1. 2D heterojunction of monolayer PtS2 and polar α-In2Se3-structured monolayer Ga2Te3, (2×2)/(√3×√3)R30° supercell, polar layer strained to match, polarization pointing toward PtS2 on its tetrahedral side: r2SCAN+rVV10 (remark: not checked against measurements; rough, as the gap is nearly or fully closed) valence band maximum relative to the vacuum above (at 0.47 of the way from Γ to K in the supercell's folded zone) -4.696 eV, proportion of the valence-band-edge state localised in layer 1 from the bottom 100 %, proportion of the valence-band-edge state localised in layer 2 from the bottom 0.00 %, E_CBM − E_vac(above) at M of the supercell's folded zone -4.644 eV, projected weight of the lowest-energy conduction band state on layer 1 from the bottom 4 %, projected weight of the lowest-energy conduction band state on layer 2 from the bottom 96 %